Computed values

* InRhBr6 [C2], isolated sheet, 1-layer slab: r²SCAN+D3(BJ) IP 6.91 eV
* Co2PtNi2, film, in (10-11) orientation,, thickness ≈ 9 Å, indices referred to the ordered cell, Pd substituted for the outermost Co: TM D(E) averaged from about 0.2 eV below to about 0.2 eV above E_F 1.168 states/eV per atom, spin polarization around the Fermi energy -59.93 %, largest atomic spin magnetic moment 1.910 μ_B